{"formula": "monoclinic HfO₂(-111) hydroxylated to 2.3 bridged and 2.3 terminal OH groups/nm²", "case": "surface O atom (bonded to Hf, and to Hf of the adsorbate; level with the adsorbate-free surface's top heavy atom) beside the adsorbed product of the step O-H* + O-Hf(OMe)3* → (O)2Hf(OMe)2* + MeOH (earlier: Hf(OMe)4 monomer binds at O-H and loses OMe as MeOH), surface coverage 0.76 nm⁻²", "xc": "r2SCAN on r2SCAN+rVV10 geometries", "remark": "the product may have lower forms", "Bader charge of O (ground state) [e]": -1.22, "Bader charge of O (with the core hole, counting its charge) [e]": -0.73}
{"formula": "alpha-quartz silicon(IV) oxide", "sg": "P3₂21", "case": "Ge_Si–Fᵢ, in the q = -1 charge state", "xc": "r2SCAN", "Bader charge of O (mean over 2 atoms 1.9 Å from the defect's centre) [e]": -1.46, "Bader charge of O (one atom 2.0 Å from the defect's centre) [e]": -1.48, "Bader charge of Si (one atom 2.7 Å from the defect's centre) [e]": 3.25, "Bader charge of O (one atom 2.7 Å from the defect's centre) [e]": -1.49, "Bader charge of Si (one atom 2.9 Å from the defect's centre) [e]": 3.25, "Bader charge of O (mean over 3 atoms 3.1 Å from the defect's centre) [e]": -1.63}
{"formula": "rutile germanium oxide", "sg": "P4₂/mnm", "case": "N_O–Vac_O, charge -1, atom: O with 3 Ge at 1.83 to 1.91 Å, 2.5 Å from the defect", "xc": "r2SCAN", "Bader charge of O (ground state) [e]": -1.28, "change in the Bader charge of O (from the perfect crystal) [e]": 0.01}
{"formula": "bare Rh(111)", "case": "O atom (in CO; bonded to C; one of 2 alike) of reacted Mo(CO)6 (split into C4MoO4 (on Rh) and 2 × CO (on Rh)), coverage 1.01 per nm²", "xc": "r2SCAN on r2SCAN+rVV10 geometries", "remark": "other products may be lower", "Bader charge of O (ground state) [e]": -1.09, "Bader charge of O (with the core hole, counting its charge) [e]": -0.72, "adsorbate's gain of Bader electrons with the core hole (which overstates the charge transfer)": 0.92}